First-principles data

| formula | space group | case | functional | result | experiment |
|---|---|---|---|---|---|
| Ta | Im-3m | (110) surface, 9.3 Å film | PBEsol | surface energy 2.56 J/m² | Ta (bcc, Im-3m): mean surface energy = 2.8 J/m² |
| (110)-oriented SC16 GaAs surface | Pa-3 | 12.2 Å film | HSE06 | theoretical smallest direct gap 0.762 eV | bulk GaAs (F-43m): band gap = 1.42 eV (300 K, bulk) |
| (11-20)-oriented rhombohedral Bi surface | - | 6.9 Å film | PBEsol | electron affinity 4.17 eV | - |
| NbO2 | I41/a | neutral O interstitial, 24-atom cell | PBEsol | largest shift of a host atom 1.161 Å | - |
| hexagonal ThCd3 | P63/mmc | - | PET-MAD-S 1.6 (machine-learned potential) | lowest optical phonon at the zone centre (negative if imaginary) 19.40 cm⁻¹ | - |
| orthorhombic KLaTi2O6 | Pmm2 | Ba_K, 1 in 4 | SCAN | theoretical widest gap near the Fermi level 2.467 eV; theoretical gap between filled and empty levels 0.000 eV | - |
| tetragonal ordered SnTe0.5Se0.5 | P4/mmm | - | r²SCAN | theoretical band gap 0.00 eV | - |
| tetragonal PdPb2 | I4/mcm | neutral V_Pb, 24-atom cell, Pb-rich | r²SCAN | formation energy 0.90 eV | - |